Computed values

HSE06 ΔSCF on r2SCAN+rVV10 geometries gives an O atom (in a molecule with no bond to the surface; bonded to C; accepting an H bond from N) of intact adsorbed acetic acid on a-Si3N4 with 4.3 NH2/nm² and 4.3 NH/nm² (coverage 0.86 per nm²) (remark: not checked against measurements; one small patch, and a learned potential made the glass; the surface is metastable, as it has a lower form) an O 1s BE shift (reference: O attached to C in AcOH vapor) of -2.29 eV.
r²SCAN gives an In atom (neighbours O at 2.05, 2.12, 2.14, 2.28 and 2.36 Å; H at 1.99 Å; nearest metal Zn at 2.94 Å; 1.99 Å from the defect) at an O vacancy holding one H (charge 0; as H on metal; the missing O was bonded to 3 In and 1 Zn; nearest metals Zn at 1.8 Å, In at 2.2 Å, In at 2.4 Å, In at 2.4 Å and Ga at 3.7 Å) in InGaZnO4 in the amorphous phase (remark: a learned potential made the glass; it may ionize in a larger cell; this form is never the stable one in HSE06) an integrated s spin density within the atom's PAW sphere of 0.019 electrons, an atomic p spin population (PAW sphere) of 0.018 electrons and a d-projected spin population within the atomic PAW sphere of 0.005 electrons.
HSE06 gives wurtzite GaN with Cr on 8.33% of the cation sites (stress-free, one quasi-random Ga44Cr4N48 cell) (remark: not checked against measurements) an a of 3.193 angstrom and a cell length c of 5.175 angstrom.
r2SCAN+rVV10//rev-vdW-DF2 gives the reaction AlCl2* + CuI* → AlCl2I* + Cu* on Al/Cu-terminated θ-CuAl2(101) (remark: the same calculation in rev-vdW-DF2 missed its lab check; the saddle is only one stage's, and another may be higher; DFT didn't follow the whole path) a ΔE‡ from the separately adsorbed reactants of 0.35 eV.
optB88-vdW//rev-vdW-DF2 gives the surface step TiCl4* + H* → TiCl3* + HCl* on the Si-terminated (111) surface of C54 TiSi2 with 17.6 pre-adsorbed H per nm² (1.36 nm² cell) (remark: the same calculation in rev-vdW-DF2 missed its lab check on clean surfaces' barriers; the surface itself rearranges; the layer has a lower arrangement that the search missed; the barrier may be too high, as the path starts above the reactants' lowest state; the layer rearranges into a higher form than its reference, and a lower one may exist; the search may have missed a lower arrangement of the layer; may include a further rebuilding of the surface) a ΔE‡ from the separately adsorbed reactants of 2.00 eV.
r2SCAN ΔSCF on r2SCAN+rVV10 geometries gives a surface O atom (bonded to H and Zr, and to Hf of the adsorbate; 0.9 Å above the adsorbate-free surface's top heavy atom) beside intact adsorbed HfCp2Cl2 on hydroxylated monoclinic ZrO2(-111), with 4.5 bridging OH per nm² (coverage 0.75 per nm²) (remark: its lab check passed, but had no case like this; partly dissociated, with a bond stretched by over 18%; at best metastable, as a reacted form is lower; a bond of the surface opens) an O 1s binding energy (referenced to the vacuum level of the adsorbate-free surface, calibrated to one measured line) of 536.30 eV, a XPS chemical shift of O 1s from the substrate component of 1.64 eV, an O 1s XPS shift due to initial-state effects, measured from the substrate's own peak of 0.66 eV and a final-state contribution to the O 1s core-level shift relative to the substrate peak of 0.98 eV.
HSE06-D3(BJ)//r2SCAN+rVV10 predicts that the reaction Mg-O-H* + LaCp3 → Mg-O-La(C5H5)2* + CpH (next cycle's ligand exchange; following O-H* + MgCp2 → O-Mg(C5H5)* + CpH and then O-Mg(C5H5)* + H2O → O-Mg(OH)* + CpH; the grafted Mg is bonded to two O and one OH of the surface) on α-cristobalite SiO2(101) with a single-silanol density of 4.9 nm⁻² (1.63 nm² cell) (remark: r2SCAN+rVV10 missed its lab check on barriers; the reference surface relaxed to a lower form; the starting fragment isn't quite the equation's) has an activation energy from the adsorbed state of 0.56 eV, a ΔETS (vs. separated reactants) of -0.87 eV, a reverse barrier from the adsorbed products of 0.64 eV and an overall barrier Eb (biggest climb from any state to a downstream state, up to and including desorption) of 0.56 eV.
RPBE//rev-vdW-DF2 gives *HCOOH → *CHOH + *O on Mo(110) predosed with oxygen to 6.2 atoms nm⁻² (1.12 nm² cell) (remark: the barrier may be too high, as the path starts above the reactants' lowest state) an activation barrier relative to the adsorbed reactant of 0.36 eV.
HSE06 gives In replacing Zr in hafnium zirconium oxide (HfZrO4) (P-1, triclinic) (an ordered alloy) (remark: this charge state isn't settled) a nearest-neighbour In–O distance, charge state +3 of 2.07 angstrom and an In off-site displacement, q = +3 of 0.26 angstrom.
r2SCAN on r2SCAN+rVV10 geometries predicts that one triplet O2 molecule in amorphous Al3O3N (at one cell's lowest site, centred 2.43 Å from the nearest atom of the undisturbed glass, closest contact O to O 2.54 Å) (remark: not checked against measurements; a learned potential made the glass; bonds of the glass change; the search can miss sites where the gas takes an electron or reacts) has a solution energy (relative to the free gas, negative if bound) of 1.02 eV.
HSE06 gives Ti at an interstitial site in zinc-blende CdTe (remark: a lower state may be missing; this method missed its lab check on levels) an emission linewidth at 300 K for hole capture by the +1 charge state of 0.25 eV.
r2SCAN-D4//rev-vdW-DF2 predicts that solid Cu(C14H28N3OS)2 (C14H28N3OS has SMILES CC(C)N(C(=O)N=C([S-])N(C(C)C)C(C)C)C(C)C) (molecular crystal, space group P-1, 1 formula unit per primitive cell) (remark: the same calculation in rev-vdW-DF2 missed its lab check on differences between like compounds; melting and decomposition are ignored; this method overstates metal-organics' vapor pressures, on average over tenfold; a very soft mode may overstate the entropy and pressure) has a decadic logarithm of the saturation pressure p_sat in Pa at 25 °C of -10.4, a decadic logarithm of the saturation pressure p_sat in Pa at 225 °C of 2.4, a decadic logarithm of the saturation pressure p_sat in Pa at 275 °C of 4.1, a decadic logarithm of the saturation pressure p_sat in Pa at 325 °C of 5.5 and a sublimation temperature T_sub at a vapour pressure of 1 mmHg of 492 K.